[G0W0@ωB97X-D3(BJ)//ωB97X-D3(BJ)] gaseous SnMeI3, name: triiodo(methyl)tin (remark: not checked against measurements): binding energy of occupied level 8 (counted from the highest, with levels of like energy grouped) = 21.1 eV, binding energy of occupied level 9 (counted from the highest, with levels of like energy grouped) = 22.1 eV, binding energy of occupied level 10 (counted from the highest, with levels of like energy grouped) = 22.8 eV
[DD-r2SCAN] β-Si3N4 (P63/m), aluminum substitutional on silicon next to silicon on the nitrogen site, at the N site with 3 Si neighbors (average distance 1.74 Å), spin moment 1 μB in the -1 charge state and 0 μB in the -2 charge state (remark: one charge is never the lowest (negative U); the pair isn't bound at some charges; such values missed their lab check): emission width at 0 K (electron capture at charge -1) = 0.54 eV, emission width at 0 K (hole capture at charge -2) = 0.55 eV
[harmonic transition-state theory on optB88-vdW//rev-vdW-DF2] MoF2* + H* -> MoF* + HF* on Mo (321) (remark: the same calculation in rev-vdW-DF2 missed its lab check on barriers): log10 of the forward rate constant in s⁻¹ (200 °C, per site at unit coverages) = -7.2, log10 of the forward rate constant in s⁻¹ (300 °C, per site at unit coverages) = -3.5, log10 of the forward rate constant in s⁻¹ (400 °C, per site at unit coverages) = -0.9, log10 of the backward rate constant in s⁻¹ (300 °C, per site at unit coverages) = 9.1
[HSE06 ΔSCF on r2SCAN geometries] amorphous In-Ga-Zn oxide (In:Ga:Zn = 2:1:3), metal atom (of those within 4 Å) whose 1s level changes most at an O vacancy (charge +2) (remark: not checked against measurements; a learned potential made the glass; without the cell's charged background, about 0.2 eV higher per unit of positive charge; some sites include a lasting rearrangement of the glass): core-level In 3d binding-energy shift (relative to its element's mean in the defect-free film, mean over 13 sites where that is In) = 0.41 eV, core-level In 3d binding-energy shift (relative to its element's mean in the defect-free film, lowest of 13 sites where that is In) = -0.06 eV, core-level In 3d binding-energy shift (relative to its element's mean in the defect-free film, highest of 13 sites where that is In) = 1.46 eV, core-level In 3d binding-energy shift (relative to its element's mean in the defect-free film, mean over the 3 sites where it's bonded to 4 O) = 0.38 eV, core-level In 3d binding-energy shift (relative to its element's mean in the defect-free film, mean over the 8 sites where it's bonded to 5 O) = 0.26 eV, core-level Zn 2p binding-energy shift (relative to its element's mean in the defect-free film, mean over 17 sites where that is Zn) = 0.43 eV
[r2SCAN] monoclinic HfO2 (P21/c), Ti on Hf's site next to interstitial H, charge 0, C1 symmetry, local vibrational mode: the 2nd highest of 3, a bend or wag of H across its bond to O: share of the mode's kinetic energy (on the defect's H) = 0.90, share of the mode's kinetic energy (on an O 0.98 Å from the defect's H) = 0.04
[harmonic transition-state theory on rev-vdW-DF2] surface step Zr(CH3)Cl3* + H* → ZrCl3* + CH4* on the Al-terminated (110) surface of D0_23 ZrAl3 (remark: this method missed its lab check on barriers): log10 of the forward rate constant in s⁻¹ (200 °C, per site at unit coverages) = 3.0, log10 of the forward rate constant in s⁻¹ (300 °C, per site at unit coverages) = 4.8, log10 of the forward rate constant in s⁻¹ (400 °C, per site at unit coverages) = 6.1, log10 of the backward rate constant in s⁻¹ (300 °C, per site at unit coverages) = 5.3
[HSE06] O1 Zn1, tin substitutional on zinc next to an oxygen monovacancy, ground-state configuration in each charge state (remark: not checked against measurements): lowest principal value of the elastic dipole (positive if it expands the crystal) (charge +2, Fermi level at the valence band top) = 7.9 eV, middle principal value of the elastic dipole (positive if it expands the crystal) (charge +2, Fermi level at the valence band top) = 10.1 eV, highest principal value of the elastic dipole (positive if it expands the crystal) (charge +2, Fermi level at the valence band top) = 10.5 eV
[r2SCAN+rVV10] AlN(10-10) with one NH2 adsorbed at each top-layer Al site and one H at each top-layer N site, surface N atom (bonded to 2 H and Al, and to Hf of the adsorbate; donating 2 H bonds to N; 0.1 Å above the adsorbate-free surface's top heavy atom) beside intact adsorbed Hf(NMe2)4, θ = 1.08 nm⁻²: bond length N-H = 1.02 Å, bond length N-Al = 1.88 Å, bond length N-Hf (to the adsorbate) = 2.64 Å, shortest hydrogen-bond length from H to its acceptor (donated to N) = 2.33 Å
[PBE0-D3(BJ)/SMD//B3LYP-D4] aqueous Si-Si bond cleavage of SiF2-Si by water with H3PO4 assisting, ten-atom silicon cage capped with H, edge site, as on the (100) face (cluster model), 3 extra explicit H2O, [etchant] = 1 M, associative pathway (remark: this method missed its lab check): Gibbs energy barrier at 25 °C (largest rise from the reactants or any minimum reached first) = 80.5 kJ/mol, log10 of the Eyring rate per bond in s⁻¹ (25 °C, 1 mol/L of etchant) = -1.3
[DD-r2SCAN] C (Fd-3m), Ti on C's site, net spin 0 μB at charge 0 and 1 μB at charge -1 (remark: from an extrapolated curve; such barriers missed their lab check, and real ones can be far lower): classical capture barrier from the configuration-coordinate curves (electron capture at charge 0) = 0.66 eV
[HSE06 on r2SCAN geometries] amorphous In-Ga-Zn oxide (In:Ga:Zn = 1:2:1), Zn atom (bonded to 3 O; to 4 O without the defect; 3.24 Å from the defect) at an O vacancy (charge +2; the missing O was bonded to 2 Ga and 1 Zn; nearest metals Ga at 1.9 Å, Zn at 2.3 Å, Ga at 2.6 Å, Zn at 3.2 Å and Zn at 3.2 Å) (remark: such values missed their lab check; a learned potential made the glass): quadrupole coupling C_Q of ⁶⁷Zn = 53.0 MHz
[r2SCAN] α-Al2O3, silver in an interstitial position, N↑ − N↓ equivalent to 1 μB at q = 0 and 0 μB at q = -1, higher-lying local minimum at q = 0 (remark: one charge is never the lowest (negative U)): mass-weighted displacement ΔQ between the charge states (0/-1) = 4.41 amu^½ Å, largest displacement of an atom between the charge states (0/-1) = 0.60 Å